According to PET-OMat-S+D3(BJ) (machine-learned potential), ordered Ge0.5Sn0.25Si0.25O2 [Pm] ((001)-plane biaxial strain: +1%, cell clamped out of plane) has an energy relative to the unstrained cell of 3.211 meV/atom and a mean in-plane stress, positive in tension of 5.155 GPa.
According to DFT (PBE), a 2D sheet of tin monoselenide (SnSe) (in-plane strain: +1.5%, biaxial) has an energy relative to the unstrained cell of 2.636 meV/atom and a mean in-plane stress, positive in tension of 0.669 N/m.
According to DFT (PBEsol), SnWO5 [Pmn2_1] ((010)-plane biaxial strain: -4.5%, cell clamped out of plane) has an energy relative to the unstrained cell of 86.70 meV/atom and a mean in-plane stress, positive in tension of -23.60 GPa.
At the EAM (force field) level, MgPb [Pmma] (+3% biaxial strain in the (001) plane, other dimensions held) (remark: doubtful: it relaxed to a cell whose proportions differ from the given one's by over 8%) shows an energy relative to the unstrained cell of 12.60 meV/atom and a mean in-plane stress, positive in tension of 2.420 GPa.